Calculated properties

Compound; Symmetry; System; Method; Result
tetragonal Mg2HgZnO4; P4/mmm; +1.5% biaxial (100) strain at constant perpendicular cell length; r2SCAN; "⟨d_NN⟩ 2.240 Å; minimum distance from Mg to its nearest neighbors 2.240 Å; d_max from Mg to its first coordination shell 2.274 Å"
CoNiGe2; Pmc21; +1.12% shear strain between [100] and [010]; PBE; "⟨d_NN⟩ 2.344 Å; minimum distance from Co to its nearest neighbors 2.339 Å; d_max from Co to its first coordination shell 2.910 Å"
orthorhombic magnesium silicon nitride; Pna2_1; +2.4% biaxial (010) strain at constant perpendicular cell length; PBEsol; "⟨d_NN⟩ 1.849 Å; minimum distance from Si to its nearest neighbors 1.754 Å; d_max from Si to its first coordination shell 1.785 Å"
monoclinic Al2PAs; Cm; at the lattice parameters of Ga2PAs; PBE; "⟨d_NN⟩ 2.412 Å; average Al-site bond length (4 nearest neighbors) 2.436 Å"
cristobalite-type BAsO4; I-4; +3% biaxial strain in the (001) plane, other dimensions held; PBEsol; "⟨d_NN⟩ 1.520 Å; minimum distance from B to its nearest neighbors 1.479 Å; d_max from B to its first coordination shell 1.479 Å"
FeB-type manganese monoboride; -; +4.5% biaxial (001) strain at constant perpendicular cell length; PBEsol; "⟨d_NN⟩ 2.008 Å; minimum distance from Mn to its nearest neighbors 2.166 Å; d_max from Mn to its first coordination shell 2.243 Å"
rhombohedral Ca2PI; R-3m; uniaxial [11-20] strain of +2.4%, laterally clamped; PBE; "⟨d_NN⟩ 2.999 Å; minimum distance from Ca to its nearest neighbors 2.862 Å; d_max from Ca to its first coordination shell 2.891 Å"
rhombohedral NiBr3; R-3; at the lattice parameters of CrBr3; rev-vdW-DF2; "⟨d_NN⟩ 2.454 Å; average Ni-site bond length (6 nearest neighbors) 2.456 Å"
trigonal PtOSe; P3m1; at the lattice parameters of PtOTe; rVV10; "⟨d_NN⟩ 2.379 Å; average Se-site bond length (6 nearest neighbors) 2.758 Å"
cubic Ni4TiPbO8; F-43m; at the lattice parameters of Ni4TiGeO8; PBEsol; "⟨d_NN⟩ 1.906 Å; average Pb-site bond length (4 nearest neighbors) 2.045 Å"
tetragonal Sr3Zr2O7; I4/mmm; at the lattice parameters of Sr3Ti2O7; PBEsol; "⟨d_NN⟩ 2.093 Å; average Zr-site bond length (6 nearest neighbors) 1.980 Å"
cubic BaHg; Pm-3m; +2% biaxial (001) strain at constant perpendicular cell length; PBE; "⟨d_NN⟩ 3.696 Å; minimum distance from Hg to its nearest neighbors 3.696 Å; d_max from Hg to its first coordination shell 3.696 Å"